DFT results

When the reaction O-Zr(C5H5)(NMe2)2* → O-ZrH(C5H5)(NMe2)* + MeN=CH2 (β-hydride elimination; following O-H* + ZrCp(NMe2)3 → O-Zr(C5H5)(NMe2)2* + HNMe2; the grafted Zr is bonded to one O of the surface) on α-cristobalite SiO2(101) with 4.9 single silanols per nm² (1.63 nm² cell) is calculated with r²SCAN+rVV10 (remark: not checked against measurements), the activation barrier is 2.01 eV, the reverse barrier (from the adsorbed products) is 0.26 eV and the overall barrier (largest rise from any state to a later one, desorption included) is 2.45 eV. We ran r²SCAN+rVV10 on the reaction Si-Si + NH3 → Si-NH2 + H-Si of one molecule with one Si-Si bond in amorphous Si:H at 10 at.% H concentration (cell composition H₁₂Si₁₀₈) (at a 2.33 Å bond chosen as representative, where the Si under attack is bound to 4 Si and the departing Si to 4 Si, the latter's back bonds at 98°, 99° and 102° to the bond) (remark: barely checked against measurements; a learned potential made the glass; other bonds change too; probably about 0.2 eV too low, to judge by coupled cluster on molecules) and found that its activation barrier (from the molecule's lowest state beside the bond) is 4.89 eV. When the reaction NH3(g) → NH2* + H* (dissociative adsorption; NH2 goes to the Ga atom and H to the N atom) at two bonded surface atoms (bare Ga and bare N) on clean (10-10) surface of Al₀.₅Ga₀.₅N (slab model with a 1.27 nm² lateral cell) is calculated with ωB97M-V//r²SCAN+rVV10 (remark: r2SCAN+rVV10 missed its lab check on barriers; one random arrangement of the alloy; the adsorbed state is at another site), the activation barrier (from the adsorbed state) is 1.22 eV. We ran r²SCAN+rVV10 on the reaction O-InMe2* + H2O → O-InMe(OH)* + CH4 (co-reactant's ligand exchange; following O-H* + InMe3 → O-InMe2* + CH4; the grafted In is bonded to one O and one OH of the surface) on hydroxylated rutile SnO₂ (110) surface with terminal and bridging OH densities of 4.7 and 4.7 nm⁻² respectively (slab model with a 1.29 nm² lateral cell) (remark: this method missed its lab check on barriers; a lower path may exist; sensitive to the slab's thickness) and found that its activation barrier (from the adsorbed state) is 1.06 eV, its transition-state energy (relative to the separated reactants) is 0.30 eV and its reverse barrier (from the adsorbed products) is 1.49 eV. We ran r²SCAN+rVV10 on the reaction GaCl3(g) → GaCl2* + Cl* (dissociative adsorption) at neighbouring atoms of two dimers in one row (bare Si and bare Si) on 2×1-reconstructed Si(001), otherwise H-terminated (slab model with a 2.36 nm² lateral cell) (remark: this method missed its lab check on barriers; no saddle was found) and found that its activation barrier (from the start of the path) is 0.00 eV. When the reaction C6H4N3* + H2O → benzotriazole + OH* at a full inhibitor layer of benzotriazole (bound by benzotriazole + NH2* → C6H4N3* + NH3; 3.4 per nm²) on NH₂/NH-terminated amorphous Si₃N₄ (4.3 NH₂/nm², 4.3 NH/nm²) (1.16 nm² of surface per supercell) is calculated with r²SCAN+rVV10 (remark: this method missed its lab check on layers' densities and losses; its edge-sharing tetrahedra may be unusually reactive; one patch of a glass that a learned potential made; the saddle covers only part of the step; the slab has a lower form; the top comes before the co-reactant splits), the activation barrier (from the adsorbed state) is 1.76 eV and the transition-state energy (relative to the separated reactants) is 1.11 eV. We ran r²SCAN+rVV10 on the reaction Ru(dmbd)(CO)3 → Ru(CO)3* + dmbd* (Ru(dmbd)(CO)3 = tricarbonyl(2,3-dimethylbutadiene)ruthenium) at a full inhibitor layer of pyridine (bound by pyridine → C5H4N* + ½ H2; 4.5 per nm²) on TiN(100) (clean surface) (1.78 nm² of surface per supercell) (remark: not checked against measurements; from a constrained structure, not a true saddle; its electronic state is in doubt) and found that its activation barrier (from the adsorbed state) is 5.92 eV. We ran r²SCAN+rVV10 on the etch step (*GeH)(*Si)2SiF + HF(g) + H2O(g) → (*GeH)(*Si)SiF2 + *SiH + H2O(g) (HF breaking the Si-Si back bond, with H2O as the proton's relay) on Si0.5Ge0.5(100)-(2×1), with one H on each dimer atom (at the Si that starts bonded to F at 1.62, Si at 2.35, Si at 2.36 and Ge at 2.46 Å, whose 2.36 Å bond breaks, 1.22 nm² cell) (remark: this method missed its lab check on barriers; one random arrangement of the alloy) and found that its activation barrier (from the adsorbed state) is 1.16 eV, its transition-state energy (relative to the separated reactants) is 0.22 eV and its reverse barrier (from the adsorbed products) is 1.55 eV. We ran optB88-vdW//r²SCAN+rVV10 on the reaction IiPr → C9H15N2* + H* (by C-H scission; IiPr = 1,3-diisopropylimidazol-2-ylidene) on bare W(110) (1.13 nm² cell) (remark: r2SCAN+rVV10 missed its lab check on barriers) and found that its activation barrier (from the adsorbed state) is 0.59 eV and its transition-state energy (relative to the separated reactants) is -2.79 eV. When the reaction O-H* + O-Ti(OiPr)3* → (O)2Ti(OiPr)2* + iPrOH (later ligand exchange; following O-H* + Ti(OiPr)4 → O-Ti(OiPr)3* + iPrOH; the grafted Ti is bonded to one O and one OH of the surface) on amorphous InGaZnO₄ with 6.9 OH groups per square nanometer (slab model with a 1.16 nm² lateral cell) is calculated with RPBE//r²SCAN+rVV10 (remark: r2SCAN+rVV10 missed its lab check on barriers; a higher saddle may lie on the way; one patch of a glass that a learned potential made), the activation barrier is 0.67 eV, the reverse barrier (from the adsorbed products) is 0.69 eV and the overall barrier (largest rise from any state to a later one, desorption included) is 0.67 eV. When the reaction O-H* + SiMe3(NMe2) → O-SiMe3* + HNMe2 (SiMe3(NMe2) = (dimethylamino)trimethylsilane) on hydroxylated hexagonal La₂O₃(0001) (10.0 OH/nm²) (1.20 nm² of surface per supercell) is calculated with HSE06-D3(BJ)//r²SCAN+rVV10 (remark: r2SCAN+rVV10 missed its lab check on barriers; the slab has a lower form; the surface has many forms, and lower ones may exist), the activation barrier (from the adsorbed state) is 1.02 eV and the transition-state energy (relative to the separated reactants) is 0.05 eV. We ran RPBE//r²SCAN+rVV10 on the reaction AsH3(g) → AsH2* + H* (dissociative adsorption) at two atoms of one trimer (bare As and bare As) on GaAs(111)B-2×2 free of foreign adsorbates (slab model with a 1.66 nm² lateral cell) (remark: r2SCAN+rVV10 missed its lab check on barriers) and found that its activation barrier (from the adsorbed state) is 2.05 eV, its transition-state energy (relative to the separated reactants) is 2.16 eV, its reverse barrier is 1.81 eV and its overall barrier (largest rise from any state to a later one) is 2.16 eV.